DFT results

With DFT-PBE, we obtain for a (100) slab of molybdenum diarsenide (space group I4/mmm) (slab thickness = 8.4 Å) (remark: doubtful: it includes the strain energy of another functional's geometry) a surface energy of 0.81 J/m².
Calculations on the (010) surface of PdNiGe2 (space group P21/m) (7.1 Å film) with PW91 (remark: doubtful: it includes the strain energy of another functional's geometry) yield a surface energy of 1.20 J/m².